DFT results

According to HSE06 on r²SCAN+rVV10 geometries, Lu-doped wurtzite Ga0.75Sc0.25N with Lu on 16.7% of cation sites (no applied stress, one quasirandom Ga28Sc12Lu8N48 supercell, lowest-energy route found for polarity inversion of 48 f.u., path unconstrained) has a calculated bandgap (at the transition state) of 3.0 eV.

At the r²SCAN level, an additional F atom in a-TiSi (single cell, lowest-energy site, Ti neighbors at 1.98, 2.12, 2.20 and 2.26 Å) (remark: a most stable site has a host atom moved to another place, and a lower one may have been missed; a learned potential made the glass) shows a QTAIM charge on F of -0.84 e, an approximate partial volume of F of 9.8 Å³ and a largest displacement of any host atom (here Si) of 1.85 Å.

At the ωB97M-V//ωB97X-D3(BJ) level, the reaction HCOOH(g) + e⁻ → HCO(g) + OH⁺(g) + 2e⁻ (parent molecule: formic acid) shows a 0 K thermochemical limit for the reaction of 17.62 eV.

According to r²SCAN, a Zn atom (bonded to 4 O; 3.42 Å from the defect) at an O vacancy holding one H (charge -1; as H on metal; the missing O was bonded to 1 Ga and 2 Zn; nearest metals Ga at 1.6 Å, Zn at 2.4 Å, Zn at 2.8 Å, Zn at 3.3 Å and Ga at 3.3 Å) in InGaZnO4 (amorphous, low density, 5.53 g/cm³) (remark: not checked against measurements; a learned potential made the glass; metals trap two of the electrons, and in HSE06 such forms are almost never as stable as charge +1; without the cell's charged background, about 0.2 eV higher per unit of positive charge; with the core hole its sign may differ) has an initial-state Zn 1s core-level binding energy shift relative to the Zn average in the defect-free film of 0.03 eV and a Zn 1s binding energy shift in the initial-state approximation, relative to the same atom without the defect of 0.24 eV.